TM predicts that tetragonal CdLiCsS₂ (space group I4̄m2, tetragonal) has a theoretical band gap of 2.39 eV.